formula & space group & system & experimental value & functional & remark & calculated band gap [eV] \\
\hline
Pt$_{2}$Ti$_{2}$GeSi & P$\bar{4}$m2, #115 & under biaxial strain of +1.5% in the (001) plane & - & B3LYP & - & 1.9 \\
NbYN$_{2}$S & P$\bar{6}$m2, #187 & - & - & PBEsol & doubtful: the gap is so narrow that the bands may be crossed or inverted & 0.1 \\
cubic SnK$_{2}$Br$_{6}$ & - & under biaxial strain of -1.5% in the (110) plane & - & RPBE & - & 1.1 \\
Ga$_{4}$P$_{3}$As & Amm2, #38 & at p = 6 GPa & GaP0.75As0.25 (alloy, F-43m): band gap 2.12 eV (300 K, indirect, single-crystal epitaxial film, optical measurement) & PBE0@PBE & - & 2.6 \\